Calculated properties

Crystal  Symmetry  Functional  Volume [Å³ per atom]
Cl3 H4 N1 Yb1  R3  r²SCAN  17